PBEsol+D3(BJ) predicts that Ba5Bi2OTe (space group P4/mmm) (remark: doubtful: it includes the strain energy of another functional's geometry) has a formation energy per atom of -1.5 eV per atom.

GGA-PBEsol predicts that Sc2TeSe (space group P-6m2) has a formation energy per atom of -1.4 eV per atom.

optB88-vdW predicts that LiInZrSe3 (space group P2_1/m) (remark: doubtful: it includes the strain energy of another functional's geometry) has a formation energy per atom of -1.1 eV per atom.

LDA predicts that Rb2PdF2Br2 (space group Pmm2) (remark: doubtful: it includes the strain energy of another functional's geometry) has a formation energy per atom of -1.8 eV per atom.

PET-OMAD-S (machine-learned potential) gives ordered Hf2.5Zr0.5As4 (space group I-4) a formation energy per atom of -0.9 eV per atom.

r²SCAN predicts that SnHfSi2O8 (space group Cmmm) has a formation energy per atom of -2.7 eV per atom.

r2SCAN+rVV10 gives PbZnS2 (space group Pmn2_1) a formation energy per atom of -0.7 eV per atom.

GGA-PBEsol predicts that HfV3N2 (space group Amm2) has a formation energy per atom of -1.1 eV per atom.

r²SCAN predicts that Mg2SnSiAs4 (space group I-4) has a formation energy per atom of -0.4 eV per atom.

HSE gives ordered In0.4Ga0.6N (space group R3m) a formation energy per atom of -0.2 eV per atom.

LDA gives CaWO3 (space group R-3c) (remark: doubtful: it includes the strain energy of another functional's geometry) a formation energy per atom of -2.7 eV per atom.

LDA predicts that ZrTe3 (space group P2_1/m) (remark: doubtful: it includes the strain energy of another functional's geometry) has a formation energy per atom of -0.7 eV per atom.